{"formula": "Sc3AgIn2", "sg": "P-3m1", "case": "Au-for-Ag substitution, substitution level 1/6", "xc": "r2SCAN+SOC", "remark": "doubtful: it includes the strain energy of another functional's geometry", "ΔE_sub [eV]": -1.04}
{"formula": "TiMoC2", "sg": "R-3m", "case": "Nb-for-Mo substitution, substitution level 1/7", "xc": "WC", "remark": "doubtful: it includes the strain energy of another functional's geometry", "ΔE_sub [eV]": -1.09}
{"formula": "BaMgGa", "sg": "P4/nmm", "case": "In-for-Mg substitution, substitution level 1/8", "xc": "GGA-PBEsol", "ΔE_sub [eV]": -0.63}
{"formula": "Ca3AsClBr2", "sg": "P4/mmm", "case": "Sb-for-As substitution, substitution level 1/4", "xc": "SCAN+rVV10", "remark": "doubtful: it includes the strain energy of another functional's geometry", "ΔE_sub [eV]": 0.95}
{"formula": "D019 Ti3In", "case": "Mo-for-Ti substitution, substitution level 1/18", "xc": "GGA-PBEsol", "ΔE_sub [eV]": 0.23}
{"formula": "cubic zinc peroxide", "case": "Mg-for-Zn substitution, substitution level 1/16", "xc": "r²SCAN", "ΔE_sub [eV]": -2.97}
{"formula": "NbRu2Al", "sg": "Fm-3m", "case": "Si substituting for Al, 1 in 8", "xc": "GGA-PBEsol", "ΔE_sub [eV]": 0.19}
{"formula": "Ag2CdSiS4", "sg": "Pmn21", "case": "Bi-for-Si substitution, substitution level 1/4", "xc": "HSE", "ΔE_sub [eV]": 2.89}
{"formula": "Pt2Al3", "sg": "P-3m1", "case": "Ti-for-Pt substitution, substitution level 1/18", "xc": "r²SCAN", "ΔE_sub [eV]": 4.02}
{"formula": "monoclinic wolframite scandium niobate", "case": "Au-for-Sc substitution, substitution level 1/4", "xc": "r2SCAN+D3(BJ)", "ΔE_sub [eV]": 11.40}
{"formula": "Ag3NO3Se", "sg": "R3c", "case": "Ge-for-N substitution, substitution level 1/4", "xc": "DFT-LDA", "remark": "doubtful: it includes the strain energy of another functional's geometry", "ΔE_sub [eV]": -0.12}
{"formula": "Sn2SiGe3", "sg": "Pmm2", "case": "Bi substituting for Ge (next to 2 Ge and 2 Si), 1 in 12", "xc": "DFT-LDA", "remark": "doubtful: it includes the strain energy of another functional's geometry", "ΔE_sub [eV]": 0.86}
{"formula": "In2Au2Sn3", "sg": "I4mm", "case": "Ag-for-In substitution (12-fold site), substitution level 1/10", "xc": "HSE", "ΔE_sub [eV]": 0.18}
{"formula": "La3Se2S", "sg": "P-3m1", "case": "O-for-S substitution, substitution level 1/4", "xc": "GGA-PBEsol", "ΔE_sub [eV]": -0.57}
{"formula": "indium monoselenide (InSe)", "sg": "Pmmn", "case": "Pb-for-In substitution (6-fold site), substitution level 1/12", "xc": "HSE", "remark": "doubtful: it includes the strain energy of another functional's geometry", "ΔE_sub [eV]": 0.05}
{"formula": "Bi2Sb4S2Te7", "sg": "P3m1", "case": "Se-for-Te substitution (site 5 of 7), substitution level 1/21", "xc": "SOGGA", "remark": "doubtful: it includes the strain energy of another functional's geometry", "ΔE_sub [eV]": -0.03}
{"formula": "Ge2SbS3", "sg": "P-1", "case": "Se-for-Sb substitution, substitution level 1/6", "xc": "HSE", "remark": "doubtful: it includes the strain energy of another functional's geometry", "ΔE_sub [eV]": 0.71}
{"formula": "HfCu4Zn4", "sg": "I4/mmm", "case": "Ga-for-Zn substitution, substitution level 1/12", "xc": "r²SCAN", "ΔE_sub [eV]": -0.10}
{"formula": "tantalum carbosulfide (Ta2CS2)", "case": "Nb-for-Ta substitution in a sheet, substitution level 1/14", "xc": "r2SCAN+D3(BJ)-ATM", "ΔE_sub [eV]": 0.05}
{"formula": "A15 Mo3Ge", "case": "Nb-for-Mo substitution, substitution level 1/24", "xc": "r2SCAN+SOC", "remark": "doubtful: it includes the strain energy of another functional's geometry", "ΔE_sub [eV]": -0.58}
{"formula": "4H-SiC", "sg": "P63mc", "case": "Cl substituting for C (site 1 of 2), 1 in 16", "xc": "PET-MAD-S 1.6 (machine-learned potential)", "ΔE_sub [eV]": 3.70}
{"formula": "Ca6PdAu5", "sg": "C2/m", "case": "Sr-for-Ca substitution (next to 6 Au and 2 Pd), substitution level 1/18", "xc": "BEEF-vdW", "remark": "doubtful: it includes the strain energy of another functional's geometry", "ΔE_sub [eV]": 0.14}
{"formula": "ZrCu2Ga", "sg": "Fm-3m", "case": "Al substituting for Ga, 1 in 8", "xc": "r2SCAN+D3(BJ)-ATM", "ΔE_sub [eV]": -0.25}
{"formula": "wurtsalt ZnZrN2", "sg": "P3m1", "case": "P-for-N substitution (6-fold site), substitution level 1/18", "xc": "GGA-PBEsol", "ΔE_sub [eV]": 1.29}